Sc3In2Te6(010) slab (space group C2/m, #12), 12.3 Å film; HSE06; computed band gap: 0.00 eV
Hf4MoC5 (space group R-3m, #166), neutral carbon self-interstitial (C_i), 30-atom cell; TM; electronic density of states near the Fermi level (within about 0.4 eV): 0.223 states/eV per atom
Au3Sn2Bi (space group P21/m, #11); PBEsol; electronic density of states near the Fermi level (within about 0.4 eV): 0.418 states/eV per atom
ScTa2Fe9 (space group C2/m, #12), niobium at the tantalum position (NbTa), 1 in 6; PBEsol; substitutional energy: 0.18 eV
RbAuSeS2(100) slab (space group C2/c, #15), 12.1 Å film; LDA; electron affinity (EA): 3.41 eV
BaMnP2O7 (space group P-1, #2), neutral phosphorus vacancy (VP) (site 1 of 2), 44-atom cell; HSE06; mean outward relaxation of the nearest neighbours around the defect: 0.453 Å; maximum change in position of a host atom: 1.365 Å
GeAs2Te4 (space group R-3m, #166), iron at the germanium position (FeGe), 14.3% Fe; r2SCAN+rVV10; unit-cell parameter a: 4.086 Å; c-axis length: 40.13 Å; mean distance between the dopant and its 6 nearest neighbours: 2.819 Å; ΔV/V (per-atom volumes): -0.360 %
delafossite CuInO2, aluminum at the indium position (AlIn), 1 in 7; SevenNet-0 (machine-learned potential); substitutional energy: -3.30 eV
HfTiFeIr (space group F-43m, #216); PBEsol; unit-cell parameter a: 6.224 Å; density: 13.07 g/cm^3; mean NN distance: 2.695 Å; shortest interatomic distance d_min: 2.695 Å
MnAu2Zn, (110) thin film, about 9 Å thick, with Pt for the outermost Au; PBEsol+DMFT; computed band gap: 0.00 eV
WN (space group Pm-3m), (110) surface, 9.6 Å film; PBEsol; surface energy γ: 3.69 J/m²
PbFI (space group P4/nmm, #129), 2D form, 1 layer; HSE06; valence band maximum below the vacuum level: 7.17 eV
Pd7SnGe2 (space group Fmmm), Pt substituting for Pd (11-fold site), 1 in 21; PBEsol; electronic density of states near the Fermi level (within about 0.4 eV): 0.325 states/eV per atom
La2MoO5 (space group I4/m, #87), antimony at the molybdenum position (SbMo), 1 in 4; r2SCAN+rVV10; net spin magnetic moment per cell: 1 μ_B; largest atomic spin magnetic moment: 0.213 μ_B
In2Ga3Al2Sb7 (space group Imm2), neutral Sb vacancy (site 3 of 7), 28-atom cell, from the pure elements; PBEsol; ΔE_f: 2.03 eV
TiCoSi4(11-20) slab (space group R-3m, #166), 5.4 Å film; HSE06; computed band gap: 0.00 eV
Sc2Ir6B (space group Fm-3m, #225), titanium at the scandium position (TiSc), 1 in 8; PET-OMAD-S (machine-learned potential); substitutional energy: 0.05 eV
Mn2Au3Al (space group P4mm), (110) surface, 4.8 Å film; MACE-MPA-0 (machine-learned potential); surface energy γ: 0.74 J/m²
Co2ZrSi2 (space group I4/mmm); r2SCAN; electronic density of states near the Fermi level (within about 0.4 eV): 0.495 states/eV per atom; arithmetic mean of the Voigt and Reuss shear moduli: 126.3 GPa; Young's modulus (Voigt–Reuss–Hill average): 312.9 GPa; C11: 346.3 GPa; C12: 128.4 GPa; C13: 122.4 GPa
TiRuSi (space group Pnma, #62); r2SCAN; unit-cell parameter a: 6.121 Å; b: 3.977 Å; c-axis length: 7.109 Å; density: 6.794 g/cm^3; mean NN distance: 2.484 Å; shortest interatomic distance d_min: 2.377 Å
AuSbTe2 (space group Cmmm); HSEsol; electronic density of states near the Fermi level (within about 0.4 eV): 0.400 states/eV per atom
Ti2SnPtSe8 (space group C2/m), sheet, 1 layer; HISS; computed band gap: 0.88 eV
Sr5Zn2 (space group C2/c), (100) surface, 9.1 Å film; PET-OMat-S (machine-learned potential); surface energy γ: 0.26 J/m²
Bi2VSbO8 (space group I-4, #82); HSE06; cell volume per atom: 13.2 Å³/atom